thermal ALD Rh on Rh(111), pulse sequence [RhCl(CO)$_2$]2 → HCOOH, doses: 10 Pa for 2 s then 100 Pa for 10 s, with 5 s purges
functional: a mean-field microkinetic model on rev-vdW-DF2 (worse than guessing on published processes)
remark: this model missed its lab check; the model has no sink for the precursor's carbon, so any that stays limits growth; rests on which adsorbates are assumed to crowd each other
lowest temperature of the ALD window (scanned from 50 to 400 °C): 150 °C

Mo growth on Mo(110) by thermal ALD, half-cycle A: MoCl$_5$, half-cycle B: H$_2$, doses: 10 Pa for 2 s then 100 Pa for 10 s, with 5 s purges
functional: a mean-field microkinetic model on RPBE//rev-vdW-DF2 (worse than guessing on published processes)
remark: this model missed its lab check
lowest temperature of the ALD window (scanned from 50 to 400 °C): 350 °C
highest temperature of the ALD window (scanned from 50 to 400 °C): 400 °C

thermal AB cycle for Ru ALD on Ru(0001) (A: Ru(C$_6$H$_6$)(tmm), B: O$_2$), doses: 10 Pa for 2 s then 100 Pa for 10 s, with 5 s purges, tmm: trimethylenemethane
functional: a mean-field microkinetic model on optB88-vdW//rev-vdW-DF2 (worse than guessing on published processes)
remark: this model missed its lab check; the model has no sink for the precursor's carbon, so any that stays limits growth
lowest temperature of the ALD window (scanned from 50 to 400 °C): 325 °C

Ir growth on Ir(111) by thermal ALD, half-cycle A: IrH(CO)$_4$, half-cycle B: NH$_3$, doses: 10 Pa for 2 s then 100 Pa for 10 s, with 5 s purges
functional: a mean-field microkinetic model on r2SCAN+rVV10//rev-vdW-DF2 (worse than guessing on published processes)
remark: this model missed its lab check; the model has no sink for the precursor's carbon, so any that stays limits growth
lowest temperature of the ALD window (scanned from 50 to 400 °C): 100 °C